Calculated properties

Formula, Space group, Theory, Theoretical bandgap [eV]
Ba2Sr2Sb2O, "I4/mmm, tetragonal", HSE06 hybrid DFT, 1.07
Tl2Ag2TiS4, "P4_2/mcm, tetragonal", r2SCAN+rVV10, 1.44
BaCr(AsO4)2, "C2/m, monoclinic", r2SCAN+U, 0.72
C3H4N4Na2O7, "C2/c, monoclinic", r2SCAN+rVV10, 2.10
Ba2CeAg2Se5, C2/m, HSE06 hybrid DFT, 1.21
Ag2Au7Ga2, "Immm, orthorhombic", r2SCAN meta-GGA, 0.00
Ni3VSe3S, "R3m, rhombohedral", r2SCAN meta-GGA, 0.00
AgBi5Te8, F-43m, HSE06 hybrid DFT, 1.15
CsYCdBr6, "P312, trigonal", r2SCAN+rVV10, 3.98
Mg3Au13, "P4mm, tetragonal", r2SCAN meta-GGA, 0.00
Mn2IrS4, "P4_122, tetragonal", HSE06 hybrid DFT, 0.78
BaIn2As2, "P2_1/m, monoclinic", HSE06 hybrid DFT, 0.60